Computed values

With TPSS, we obtain for Ag2TaNbO6 (silver tantalum niobium oxide) (space group R3) an electron effective mass of 0.61 mₑ. With DFT (PBEsol), we obtain for Cs6OI4 (space group R-3c) an electron effective mass of 0.33 mₑ. With r2SCAN meta-GGA, we obtain for Hg2Ge2N3Cl3 (space group R3) an electron effective mass of 0.13 mₑ. Calculations on MgScGaO4 (magnesium scandium gallium oxide) (space group R3m) with DFT-LDA yield an electron effective mass of 0.41 mₑ. With r2SCAN meta-GGA, we obtain for 3R-AlCuO2 (biaxial ε∥ = +1.6%, (0001) plane) an electron effective mass of 0.71 mₑ. Calculations on MoSeTe (space group P63mc) with TPSS yield an electron effective mass of 0.52 mₑ. Calculations on Sc2InGaO6 (scandium indium gallium oxide) (space group P1) (P1 ordered phase, 57% dissimilar pairs) with DFT (PBEsol) yield an electron effective mass of 0.39 mₑ. Calculations on geikielite (TiMgO3) ([11-20] axis strained uniaxially by -2%) with DFT (PBE) (remark: doubtful: the k-points may have missed a band edge, or a crossing of bands) yield an electron effective mass of 3.32 mₑ.